Computed values

Q: What does r²SCAN+rVV10 give for AgZn$_{2}$InS$_{4}$ [I$\bar{4}$]?
A: The bulk modulus B$_{0}$ is 73 GPa.

Task: estimate the a search for surface states (r²SCAN) result for silver metaniobate [Cmcm] (remark: may differ on a face or cut of like energy; a learned potential puts a cut that couldn't be used 0.12 J/m² lower; the crystal distorts in a learned potential).
Answer: calculated energy depth to which empty surface states extend into the bandgap 0.00 eV, calculated energy by which filled surface states extend into the bandgap 0.23 eV and calculated energy range of the band gap covered by surface states 0.23 eV